Computed values

Calculations on Mn<sub>19</sub>Ge<sub>12</sub> (C2) with r²SCAN yield a nearest-neighbour bond length d(Mn–Ge) of 2.45 angstrom.

With r²SCAN, we obtain for Ni<sub>2</sub>Pd<sub>3</sub>Pt (C2/m) a Drude plasma energy ħΩ_p of 5.00 eV, an rms band velocity at the Fermi level of 4.12 ×10⁵ m/s, a figure of merit ρ<sub>0λ</sub> of 10.2 ×10⁻¹⁶ Ω m², a smallest principal plasma frequency of 4.55 eV, a max. plasma freq. of 5.29 eV and a ρ × λ (best axis) of 8.95 ×10⁻¹⁶ Ω m².

Calculations on BiWO<sub>4</sub>F (C2/m) with r2SCAN with spin–orbit coupling yield a VB spin splitting of 0.00 meV, a k-linear spin-splitting coefficient of the valence band of 0.00 eV Å, a conduction-band spin splitting of 0.00 meV and a conduction band spin splitting parameter α<sub>c</sub> of 0.00 eV Å.

Calculations on NaAuH3 (P-1) with r2SCAN+rVV10 yield an average Bader charge of Na of 0.86 e, an average Bader charge of Au of -0.14 e and an average Bader charge of H of -0.24 e.

With HSE, we obtain for MgNiF<sub>5</sub> (P2<sub>1</sub>/c) a calculated bandgap energy of 3.5 eV.

Calculations on Ti<sub>4</sub>NbIn<sub>3</sub> (I4/mmm) with r²SCAN yield a mean Bader atomic volume of titanium of 13.0 Å³, a mean Bader atomic volume of niobium of 22.3 Å³ and a mean Bader atomic volume of indium of 24.4 Å³.

With r²SCAN, we obtain for ScTaO4 (P21/c) an elastic stiffness constant C<sub>44</sub> of 150 GPa, an elastic stiffness constant C<sub>55</sub> of 115 GPa, an elastic stiffness constant C<sub>66</sub> of 172 GPa, an elastic stiffness constant C<sub>15</sub> of 38.3 GPa, an elastic stiffness constant C<sub>25</sub> of -27.1 GPa and an elastic stiffness constant C<sub>35</sub> of 36.1 GPa.

Calculations on YbBi2O4I (P4/mmm) with r²SCAN yield a conduction-band effective mass parallel to the ab plane of 23 m0.

With r2SCAN+rVV10, we obtain for K<sub>2</sub>LiScCl<sub>6</sub> (P2<sub>1</sub>/c) an average Bader charge of K of 0.87 e, an average Bader charge of Li of 0.92 e, an average Bader charge of Sc of 2.02 e and an average Bader charge of Cl of -0.78 e.

Calculations on La<sub>2</sub>Ir<sub>2</sub>Sn (C2/c) with r²SCAN yield a bare Drude plasma energy of 2.23 eV, a minimum principal-axis bare plasma energy ħω_p,min of 1.87 eV, a lowest-energy plasmon of 12.19 eV, a solar energy absorption of an opaque layer of 47 %, a visible transmittance T<sub>vis</sub> at a film thickness of 10 nm of 25 % and a width of the energy range where the principal components of Re ε differ in sign of 0.00 eV.

Calculations on Rb<sub>2</sub>KPuF<sub>6</sub> (P2<sub>1</sub>/c) with r2SCAN+U yield an unsigned quadrupole coupling constant (QCC) of K of 1.36 MHz and a highest-frequency K NQR line of 0.690 MHz.

Calculations on Cs<sub>3</sub>MoS<sub>3</sub> (C2/m) with r2SCAN+rVV10 yield a calculated bandgap energy of 1.1 eV.

Calculations on CsPdSe (C2/m) with r2SCAN+rVV10 yield a nearest-neighbour bond length d(Pd–Se) of 2.44 angstrom and a nearest-neighbour bond length d(Cs–Pd) of 3.39 angstrom.

With r²SCAN, we obtain for Ti2VPt (P42/mmc) a Ti 3d partial density of states at the Fermi level per eV per Ti atom of 1.03, a V 3d partial density of states at the Fermi level per eV per V atom of 1.00 and a Pt 5d partial density of states at the Fermi level per eV per Pt atom of 0.25.

With r2SCAN+rVV10, we obtain for K<sub>3</sub>Na<sub>2</sub>SnP<sub>3</sub> (Cmce) an elastic stiffness constant C<sub>11</sub> of 50.1 GPa, an elastic stiffness constant C<sub>12</sub> of 10.9 GPa, an elastic stiffness constant C<sub>13</sub> of 16.8 GPa, an elastic stiffness constant C<sub>22</sub> of 46.8 GPa, an elastic stiffness constant C<sub>23</sub> of 17.8 GPa and an elastic stiffness constant C<sub>33</sub> of 45.9 GPa.

With r²SCAN, we obtain for HfTiBi (Pnma) a nearest-neighbour bond length d(Ti–Bi) of 2.83 angstrom and a nearest-neighbour bond length d(Hf–Bi) of 2.99 angstrom.

Calculations on Ti<sub>4</sub>Mn<sub>2</sub>In<sub>5</sub> (P2/m) with r²SCAN yield a relative change in magnetic moment per unit volumetric strain, (dM/M)/(dV/V) of 1.77 and a bulk modulus of 82.2 GPa.

Calculations on Li<sub>2</sub>BaSnS<sub>4</sub> (I-42m) with r²SCAN yield an in-plane (ab) hole effective mass of 0.92 m0 and a hole effective mass along the c axis of 1.8 m0.

Calculations on AuScTe<sub>2</sub> (P2<sub>1</sub>/c) with r2SCAN+rVV10 yield a hole effective mass along [010] of 0.32 m0, an effective hole mass along a direction tilted 14° from the normal to the a–b plane of 0.92 m0 and a hole band mass in a direction inclined at 14° to [100] of 2.0 m0.

With r2SCAN+U, we obtain for NiMn<sub>4</sub>O<sub>8</sub> (C2/m) an electron effective mass of 2.10 m0.

With r²SCAN, we obtain for CsCuH<sub>2</sub> (R-3m) a conduction-band effective mass parallel to the ab plane of 1.1 m0 and a m<sub>e</sub>*[001] of 0.60 m0.

Calculations on SrVN<sub>2</sub> (P2<sub>1</sub>/c) with r²SCAN yield a calculated bandgap energy of 0.5 eV.

Calculations on SrCeO3 (Pnma) with r²SCAN yield a mean Bader atomic volume of strontium of 17.2 Å³, a mean Bader atomic volume of cerium of 15.6 Å³ and a mean Bader atomic volume of oxygen of 15.6 Å³.

With r²SCAN, we obtain for Ca<sub>2</sub>Ir<sub>3</sub>Ga<sub>9</sub> (C2/c) a Drude plasma energy ħΩ_p of 3.31 eV, an rms band velocity at the Fermi level of 4.56 ×10⁵ m/s, a figure of merit ρ<sub>0λ</sub> of 22.0 ×10⁻¹⁶ Ω m², a smallest principal plasma frequency of 2.03 eV, a max. plasma freq. of 3.93 eV and a ρ × λ (best axis) of 16.5 ×10⁻¹⁶ Ω m².